DFT results

When Sr2Pd3CuAs4 (P-4m2) is calculated with r²SCAN (remark: metallic, and in good metals electrons carry most of the heat), the B/G ratio is 2.95, the vl is 4.30 km s⁻¹, the transverse acoustic velocity is 2.08 km s⁻¹, the mean acoustic wave velocity is 2.34 km s⁻¹, the Debye temperature is 257 K and the κ_min is 0.64 W/(m K).